Simulation summary

Task: estimate the harmonic transition-state theory on rev-vdW-DF2 result for the reaction Ti(N(CH3)2)2Cl2* → Ti(N(CH3)2)2Cl* + Cl* on Si-terminated C49-TiSi2(021) (axes a < c < b) (remark: this method missed its lab check on barriers; no saddle, as the path falls straight to the products).
Answer: log10 of the forward rate coefficient in s⁻¹ at 200 °C 10.8, log10 of the forward rate coefficient in s⁻¹ at 300 °C 11.0, log10 of the forward rate coefficient in s⁻¹ at 400 °C 11.2, lg(k_rev/s⁻¹) at 300 °C, site-normalised, unit coverages 7.7 and log10 of the reactive sticking coefficient at 300 °C 0.0

Q: What does PBE0-D3(BJ)/SMD//B3LYP-D4 give for Si–C bond cleavage by HF in the low-k organosilicate cluster model Si(OH)3-CH3 in aqueous solution (2 additional explicit water molecules, 1 M etchant, associative pathway, not the lowest path found) (remark: this method missed its lab check)?
A: The ΔG‡ at 25 °C (maximum rise in G from the reactants or any prior minimum) is 170.0 kJ mol⁻¹.

Q: What does RPBE on r²SCAN geometries give for interstitial Zn in Zr (P63/mmc) (remark: not checked against measurements)?
A: The solution energy of Zn relative to bulk Zn is 1.75 eV.

Q: What does HSE06 ΔSCF on r²SCAN+rVV10 geometries give for a Zr atom (in C4H12N2Zr; bonded to 2 N, and to 4 O of the surface) of the adsorbed product of the step O-H* + O-Zr(NMe2)3* → (O)2Zr(NMe2)2* + HNMe2 (earlier: Zr(NMe2)4 binds at O-H and loses NMe2 as HNMe2) on hydroxylated (-111) surface of monoclinic HfO2 with 2.3 terminal and 2.3 bridging OH groups per nm² (coverage 0.76 × 10¹⁴ cm⁻²) (remark: its lab check passed, but had no case like this; its calibration, in a metal, may not carry over; the product may have lower forms; less sure for a transition metal in a compound)?
A: The binding energy E_b of the zirconium 3d5/2 level with respect to the vacuum level of the surface without adsorbates (calibrated to one measured line) is 185.54 eV.

Task: estimate the harmonic transition-state theory on rev-vdW-DF2 result for the reaction Al(N(CH3)2)2(Me-amd)* → Al(N(CH3)2)(Me-amd)* + N(CH3)2* on Al/Cu-terminated θ-CuAl2(101) (Me-amd: N,N'-dimethylacetamidinate) (remark: this method missed its lab check on barriers).
Answer: log10 of the forward rate coefficient in s⁻¹ at 200 °C 9.5, log10 of the forward rate coefficient in s⁻¹ at 300 °C 10.6, log10 of the forward rate coefficient in s⁻¹ at 400 °C 11.4, lg(k_rev/s⁻¹) at 300 °C, site-normalised, unit coverages 4.6 and log10 of the reactive sticking coefficient at 300 °C 0.0

Q: What does PBEsol ΔSCF on HSE06 geometries give for a Ga atom (bonded to 4 O at 1.79 to 1.94 Å; 2.4 Å from the defect's centre; 1.1 Å into the amorphous In3GaZn2O8 from the interface) at an O vacancy (charge +2; 0.5 Å into the amorphous In3GaZn2O8 from the interface) in a stack of amorphous HfO2/amorphous In3GaZn2O8 heterostructure (remark: atoms' shifts narrowly missed their lab check; one small model of the interface; includes a wider rearrangement of the stack)?
A: The E_B − ⟨E_B⟩ for Ga 2p (average taken inside the amorphous In3GaZn2O8 without the defect) is 0.44 eV, the initial-state part of ΔE_B(Ga 2p) w.r.t. the mean E_B of interior sites in amorphous In3GaZn2O8 with the defect absent is 0.52 eV and the screening contribution to the Ga 2p binding-energy shift with respect to the average inside the a-In3GaZn2O8 without the defect is -0.08 eV.

Task: estimate the PBE0-D3(BJ)/SMD//B3LYP-D4 result for the aqueous cleavage of the Hf-O bond of HfF3-OSi(OH)3 (a cluster model of a silicate of Hf) by F⁻ (3 further explicit waters, etchant at 1 mol/L, a path on which the metal first binds the new group) (remark: this method missed its lab check; the metal has fewer neighbors than in many solids, so may react far more easily than its film; the metal may hold too few waters; ωB97M-V's barriers on metals are below measured ones; forms with a further bridge, which can be much lower, were left out).
Answer: ΔG‡ at 25 °C (maximum rise in G from the reactants or any prior minimum) 56.9 kJ mol⁻¹ and log10(k_Eyring/s⁻¹) per bond at 25 °C with 1 mol/L etchant 2.8

Task: estimate the DFT (PBEsol) result for ZrO2 (Pca2₁) (film orientation (101), biaxial strain +1%, switching mode uniform, path with polar and spacer layers exchanged) (remark: not checked against measurements; another path to the same state is lower).
Answer: energy barrier for polarization reversal 85.0 meV per formula unit

Task: estimate the r²SCAN+rVV10 result for a Cl adatom on Mg(0001) (remark: this method missed its lab check on barriers).
Answer: lowest hopping diffusion barrier 0.178 eV

Task: estimate the rev-vdW-DF2 result for the reaction Rh(C2H4)(acac)* → Rh(acac)* + C2H4* on Rh(100) (acac: acetylacetonate) (remark: this method puts whole depositions too far uphill).
Answer: Δ_rE for separately adsorbed species 0.18 eV

Q: What does LAK on r²SCAN geometries give for In-doped ZnTe (F-43m, 5.6×10²⁰ cm⁻³, 3.12% of Zn sites substituted) (periodic dopant array, charge state q = 0, cell fixed to the undoped r2SCAN+rVV10 lattice, no SOC) (remark: not checked against measurements)?
A: The spin magnetic moment per dopant atom is 0.99 Bohr magnetons, the μ(In) is 0.23 Bohr magnetons and the magnetic moment on the ligands of In is 0.42 Bohr magnetons.

Task: estimate the r²SCAN+rVV10 result for a surface O atom (bonded to 2 Al, and to Si of the adsorbate; level with the adsorbate-free surface's top heavy atom; one of 2 alike) beside the adsorbed product of the step O-H* + O-SiHCl2* → (O)2SiHCl* + HCl (earlier: SiHCl3 binds at O-H and loses Cl as HCl) on hydroxylated (0001) surface of α-Al2O3 with a bridging OH density of 15.3 nm⁻² (coverage 0.73 × 10¹⁴ cm⁻²) (remark: the product may have lower forms).
Answer: O-Al bond length (min) 1.84 Å, d_max(O–Al) 2.03 Å and interatomic distance of the O-Si bond (substrate to adsorbate) 1.62 Å

Q: What does rev-vdW-DF2//r²SCAN+rVV10 give for the reaction O-GaEt2* + N2H4 → O-GaEt(NHNH2)* + C2H6 (co-reactant's ligand exchange; following O-H* + GaEt3 → O-GaEt2* + C2H6; the grafted Ga is bonded to one O and one OH of the surface) on α-cristobalite SiO2(101) at a hydroxyl coverage of 4.9 nm⁻² (one OH per silanol Si) (A_cell = 1.63 nm²) (remark: not checked against measurements)?
A: The energy of reaction ΔE_r (reactants and products both separated) is -0.61 eV, the reaction energy from separated reactants to separated products at the most favorable site found is -0.75 eV, the reaction energy from isolated reactants to adsorbed products (before desorption) is -0.89 eV and the ΔE for desorption of the volatile product is 0.27 eV.

Task: estimate the rev-vdW-DF2 result for the step HCOOH* → HCOO* + H* on hfac-precovered Ir(211) (1.6 hfac/nm²) (1.82 nm² cell, hfac: hexafluoroacetylacetonate) (remark: this method missed its lab check on clean surfaces' barriers).
Answer: E_TS − E_IS, with the adsorbed reactant as initial state 0.39 eV and reverse barrier referenced to the products adsorbed separately 1.24 eV

Task: estimate the DFT (PBEsol) result for monoclinic P21/c ZrO2 with 6.25% cation-site Ba doping and 3.12% of O sites vacant for charge compensation (lattice-matched to the polar phase's (001) plane under -2% biaxial strain, own minimum-energy orientation, cation disorder from a single Zr30Ba2O62 SQS) (remark: not checked against measurements).
Answer: energy relative to the polar o-phase (Pca2_1) film -17.6 meV per formula unit

Task: estimate the hybrid DFT (HSE06) result for an Ag interstitial defect in Dy2O3 (Ia-3, no. 206) (remark: a lower state may be missing; the carriers may be the host's own; a charge may not be stable; a further charge may be stable; this method missed its lab check).
Answer: upper limit of the stable charge-state range 3 e

Q: What does r²SCAN+rVV10 give for a rutile TiO2 supercell (8 formula units) containing 1 oxygen vacancy and 1 Mg substituting for Ti (IrO2-clamped (110) epitaxial film, most stable arrangement identified, space group Cm) (remark: not checked against measurements; for one orientation of the dopants; the film keeps a shear from its dopants' order)?
A: The imposed in-plane lattice strain via the basal cell edge (+ = tensile) is -2.72 % and the ε_in-plane imposed through lattice constant c (tensile strain positive) is 5.99 %.

Task: estimate the DFT (r2SCAN) result for an O atom (bonded to 3 Ga; 3.00 Å from the defect) at interstitial H (charge +1; as a hydroxyl; nearest metals Ga at 2.5 Å, Ga at 2.5 Å, Ga at 2.8 Å, Ga at 2.8 Å and In at 3.0 Å) in amorphous multicomponent oxide with In, Ga and Zn cations in a mole ratio of 1:4:1 (remark: not checked against measurements; a learned potential made the glass; without the cell's charged background, about 0.2 eV higher per unit of positive charge; with the core hole its sign may differ).
Answer: O 1s binding energy shift without final-state effects, relative to the O average in the defect-free film 0.02 eV and O 1s BE shift (initial state only, same atom, defective minus pristine) 0.08 eV

Q: What does PBEsol at r²SCAN's lattice give for C incorporated on the O sublattice neighboring Al incorporated on the Zr sublattice in HfZrO4 (Pc, no. 7) (polar orthorhombic phase, Hf and Zr in alternate (001) planes, charge +3, at a 3-fold site of O, C1 symmetry, local vibrational mode: the 3rd highest of 3) (remark: its lab check passed, but had no case like this; may lie within the host's longitudinal optical band)?
A: The harmonic vibrational wavenumber is 784 cm⁻¹.

Task: estimate the RPBE//rev-vdW-DF2 result for the reaction RhCl3* → RhCl2* + Cl* on Al/Rh-terminated RhAl(110) precovered with 15.8 Rh per nm² (1.01 nm² cell) (remark: the surface itself rearranges; it may split as it lands).
Answer: E_TS − E_IS, with the adsorbed reactant as initial state 0.09 eV

Task: estimate the PBEsol on r²SCAN geometries result for an excess Ge atom in non-crystalline Hf41Si11N48 (seeded in the largest open-volume sites and relaxed, site-averaged) (remark: not checked against measurements; a learned potential made the glass).
Answer: E_sol (ref. bulk Ge) 0.70 eV

Q: What does DFT (r2SCAN) give for a Cl interstitial defect in TaSi2 (P6222, no. 180) (p(HCl) = p(H2) = 1 bar, assuming no compound formation) (remark: not checked against measurements)?
A: The log10 of the equilibrium concentration of dissolved Cl in atoms per host atom at 100 °C is -108.8, the log10 of the equilibrium concentration of dissolved Cl in atoms per host atom at 400 °C is -62.5 and the log10 of the equilibrium concentration of dissolved Cl in atoms per host atom at 800 °C is -41.0.

Q: What does ωB97X-D3(BJ) give for the homogeneous gas reaction ZrCl4 + GeH3 → ZrCl3 + GeH3Cl (abstraction route)?
A: The molar reaction entropy Δ_rS at T = 298 K and p = 1 bar is 13.1 J/(mol K) and the ZPE contribution to the enthalpy of reaction is 7.4 kJ mol⁻¹.

Q: What does DFT (r2SCAN) give for Au on Si's site next to interstitial Na in diamond cubic Si (Fd-3m) (net spin 1 μB at charge +1 and 0 μB at charge 0) (remark: the spin is unsure)?
A: The mass-weighted displacement ΔQ between charge states +1 and 0 is 1.53 amu^½ Å and the peak atomic displacement for the +1/0 charge-state pair is 0.10 Å.